DFT (LDA) predicts that a 2D sheet of 1T-SnSSe (1 ML) (remark: doubtful) has an electron affinity of 5.69 eV.

DFT-HSE06 predicts that a 2D sheet of tin disulfide (SnS2) has an electron affinity of 4.91 eV.

DFT (LDA) gives a 2D sheet of hexagonal indium monosulfide (InS) (space group P63/mmc) (4 ML) an electron affinity of 5.23 eV.

DFT-PBE predicts that α-quartz silica (0001) (space group P3221) (18.4 Å slab) has an electron affinity of 4.71 eV. Experiment gives SiO2 (amorphous) an electron affinity of 0.9 eV (300 K, approximate).

DFT (LDA) gives the (110) surface of ZrGeTe4 (space group Cmc21) (7.7 Å film) an electron affinity of 4.57 eV.

HSE06@PBE gives a 2D sheet of monoclinic SnPtS4 (space group C2/m) (1 ML) an electron affinity of 4.64 eV.

DFT-PBEsol predicts that rhombohedral ordered Sc0.5In0.5N (11-20) (space group R-3m) (9.9 Å slab) has an electron affinity of 3.95 eV.

AM05 predicts that ilmenite cadmium metastannate (11-20) (space group R-3) (8.2 Å slab) has an electron affinity of 5.52 eV.

WC gives the (1 1 0) surface of monoclinic indium monotelluride (InTe) (space group C2/m) (16.6 Å slab) an electron affinity of 4.88 eV.

DFT-PBE gives a (110) film of BP (about 10 Å thick, with N for the outermost P) an electron affinity of 4.19 eV.

DFT-r2SCAN predicts that a 2D sheet of gallium(II) sulfide (GaS) has an electron affinity of 3.75 eV.

DFT-HSE06 gives the (110) surface of zinc-blende AlP (space group F-43m) (7.7 Å film) an electron affinity of 4.20 eV.

DFT-PBE gives the (0 0 1) surface of monoclinic zinc metastannate (ZnSnO3) (space group C2/m) (12.0 Å slab) an electron affinity of 6.18 eV.

DFT-PBEsol predicts that tetragonal InAl2As3 (1 0 0) (space group I-4m2) (4.1 Å slab) has an electron affinity of 3.76 eV.

PBE+D3(BJ) gives a 2D sheet of trigonal HfSSe (space group P3m1) (2 ML) an electron affinity of 5.08 eV.

DFT (LDA) predicts that a 2D sheet of monoclinic BiSb3Se3Te3 (space group Pm) (1 ML) (remark: doubtful) has an electron affinity of 4.47 eV.